First-principles data

Crystal	Case	Theory	Remark	Ground-state Bader charge of O [e]	Bader atomic charge q(O) in the core-hole final state, hole charge counted [e]
hydroxylated α-cristobalite SiO2(101) (single silanols, 4.9 OH/nm²)	surface O atom (bonded to Si, and to Al of the adsorbate; 0.3 Å below the adsorbate-free surface's top heavy atom) beside the adsorbed product of the step O-H* + AlMe2(OiPr) → O-AlMe(OiPr)* + CH4, coverage 0.61 per nm²	r²SCAN on r²SCAN+rVV10 geometries	the product may have lower forms	-1.62	-0.89